At the DFT (PBEsol) level, a neutral Nb vacancy defect in Nb₂MoRu (space group #123) (32-atom host supercell) shows a density of states within about 0.4 eV of the Fermi level of 0.616 states/eV per atom.
According to rSCAN, Pb₂Ca₂SbBiS (space group #107) has a volume of 32.4 Å³/atom.
According to HISS, a neutral Hf vacancy defect in Ba₃Hf₂VO₉ (space group #164) (30-atom host supercell) has a net spin moment of the cell of 2 μB and a largest spin moment on one atom of 0.648 μB.
At the r2SCAN+D3(BJ)-ATM level, In incorporated on the Pt sublattice (site 3 of 5) in Pt₅S₄Se₅Te (space group #156) (substituted fraction x = 1/15) shows a substitution energy of 0.09 eV.